Computed values

Formula & Symmetry & Theory & Volume [Å³ per atom] \\
\hline
Fe14O19(OH)4·2H2O & #5 & r²SCAN+U+rVV10 & 10 \\